| formula | space group | functional | result |
|---|---|---|---|
| HgBiCs2Br6 | Fm-3m, no. 225 | r2SCAN+rVV10, from the Fermi surface | directionally averaged Drude plasma energy 2.49 eV |
| ZrHf5N5 | C2/m, no. 12 | r²SCAN | ρ(300 K) 37.4 μΩ-cm |